Benchmark for zinc-blende GaP

### Formation energy
| source | value | notes |
|---|---|---|
| r2SCAN meta-GGA | -0.526 eV/atom | calculated |
| DFT-LDA | -0.415 eV/atom | calculated |
| GGA-PBEsol | -0.406 eV/atom | calculated |
| r²SCAN0 | -0.583 eV/atom | calculated |
| vdW-DF2 | -0.417 eV/atom | calculated |
| MS2 | -0.41 eV/atom | calculated |
| HSE06 hybrid DFT | -0.521 eV/atom | calculated |
| PBE0 | -0.536 eV/atom | calculated |
| PET-MAD-S 1.6+D3(BJ) (machine-learned potential) | -0.519 eV/atom | calculated |
| r²SCANh | -0.55 eV/atom | calculated |
| GGA-PBE | -0.423 eV/atom | calculated |
| PET-OMat-S+D3(BJ) (machine-learned potential) | -0.405 eV/atom | calculated |
| r²SCAN+rVV10 | -0.515 eV/atom | calculated |
| revPBE+D3 | -0.388 eV/atom | calculated |
| measured | -24.4 kcal/mol, or -0.529 eV/atom | formation enthalpy, sphalerite, 298 K, dissociation pressure |

### Cohesive energy
| source | value | notes |
|---|---|---|
| diffusion Monte Carlo on cohesion (with LDA's fixed nodes) | 3.67 eV/atom | calculated |
| r2SCAN meta-GGA | 3.64 eV/atom | calculated |
| RPA, on the r²SCAN structure | 3.56 eV/atom | calculated |
| the RPA on formation and cohesion (on r²SCAN's orbitals) | 3.56 eV/atom | calculated |
| AFQMC | 3.761 eV/atom | calculated |
| AFQMC, on the r²SCAN structure | 3.76 eV/atom | calculated |
| AFQMC on cohesion (with the RPA's size correction) | 3.76 eV/atom | calculated |
| diffusion Monte Carlo, on the r²SCAN structure | 3.66 eV/atom | calculated |
| GGA-PBE | 3.48 eV/atom | calculated |
| r²SCAN+rVV10 | 3.8 eV/atom | calculated |
| measured | 163 kcal/mol, or 3.53 eV per atom | four-coordinate structure |
| measured | 3.56 eV per atom | bulk 3D crystal |
| measured | 165.8 kcal/mol, or 3.595 eV per atom | - |
| measured | 697 kJ/mol, or 3.61 eV per atom | heats of formation |

### Longitudinal speed of sound
| source | value | notes |
|---|---|---|
| PET-OMat-S (machine-learned potential) | 5.941 km/s | calculated |
| rVV10 | 5.98 km/s | calculated |
| vdW-DF-cx | 6.07 km/s | calculated |
| revPBE | 5.96 km/s | calculated |
| GGA-PBE | 6.01 km/s | calculated |
| vdW-DF3-opt2 | 6.02 km/s | calculated |
| DFT-LDA | 6.24 km/s | calculated |
| GGA-PBEsol | 6.119 km/s | calculated |
| PET-OMAD-S (machine-learned potential) | 5.769 km/s | calculated |
| AM05 | 6.11 km/s | calculated |
| MACE-MPA-0 (machine-learned potential) | 5.81 km/s | calculated |
| r2SCAN meta-GGA | 6.362 km/s | calculated |
| PET-OMat-S+D3(BJ) (machine-learned potential) | 6.024 km/s | calculated |
| SevenNet-0 (machine-learned potential) | 5.188 km/s | calculated |
| measured | 6.32 km/s | 298 K |
| measured | 6.33 km/s | - |
| measured | 6.3 km/s | - |

### C44
| source | value | notes |
|---|---|---|
| GGA-PBEsol | 67.43 GPa | calculated |
| AM05 | 67.57 GPa | calculated |
| HSE06 hybrid DFT | 72.4 GPa | calculated |
| GGA-PBE | 64.41 GPa | calculated |
| MACE-MPA-0+D3(BJ) (machine-learned potential) | 50.34 GPa | calculated |
| RPBE | 62.06 GPa | calculated |
| r²SCAN+D3(BJ) | 75.81 GPa | calculated |
| r²SCAN0 | 77.5 GPa | calculated |
| revPBE+D3 | 68.9 GPa | calculated |
| PET-OMAD-S+D3(BJ) (machine-learned potential) | 60.09 GPa | calculated |
| LAK | 70.61 GPa | calculated |
| r2SCAN meta-GGA | 73.2 GPa | calculated |
| OFR2 | 69.2 GPa | calculated |
| DFT-LDA | 71.33 GPa | calculated |
| measured | 70.3 GPa | zincblende, 300 K |

### Young's modulus
| source | value | notes |
|---|---|---|
| r²SCAN+D3(BJ) | 145.9 GPa | calculated |
| PBE+rVV10L | 126.4 GPa | calculated |
| GGA-PBE | 125.6 GPa | calculated |
| GFN1-xTB (tight binding) | 99.01 GPa | calculated |
| rev-vdW-DF2 | 126 GPa | calculated |
| r2SCAN meta-GGA | 142 GPa | calculated |
| r²SCANh | 146 GPa | calculated |
| PET-MAD-S 1.6 (machine-learned potential) | 123 GPa | calculated |
| revPBE | 122 GPa | calculated |
| PBEsol+D3 | 126.9 GPa | calculated |
| PBE+D4 | 133.2 GPa | calculated |
| RPBE | 120.8 GPa | calculated |
| HSE06 hybrid DFT | 141 GPa | calculated |
| PBE0 | 143 GPa | calculated |
| measured | 140 GPa | - |
| measured | 142 GPa | - |
| measured | 142.9 GPa | zincblende, isotropic polycrystal average |

### Electron mass
| source | value | notes |
|---|---|---|
| revPBE | 0.318 m_e | calculated |
| RPBE | 0.092 m_e | calculated |
| GGA-PBEsol | 0.309 m_e | calculated |
| DFT-LDA | 0.308 m_e | calculated |
| PBEsol+D3(BJ) | 0.31 m_e | calculated |
| PW91 | 0.094 m_e | calculated |
| SCAN | 0.315 m_e | calculated |
| r²SCAN+rVV10 | 0.34 m_e | calculated |
| mBJ | 0.345 m_e | calculated |
| r2SCAN meta-GGA | 0.307 m_e | calculated |
| r²SCAN+D4 | 0.34 m_e | calculated |
| GGA-PBE | 0.308 m_e | calculated |
| GLLB-SC | 0.312 m_e | calculated |
| r²SCAN+SOC | 0.316 m_e | calculated |
| measured | 0.34 m_e | zincblende |
| measured | 0.35 m_e | zincblende, X minimum |
| measured | 0.25 m_e | n-type, cyclotron mass, B along [100], pulsed-field cyclotron resonance |
| measured | 0.334 m_e | n-type, cyclotron mass, B along [110], pulsed-field cyclotron resonance |